Calculated properties

Zr3MoW [Cmcm] by HSE (remark: doubtful: it includes the strain energy of another functional's geometry) => energy of mixing from Zr3W2 and Zr3Mo2 in the I4/mmm structure 1.259 meV/atom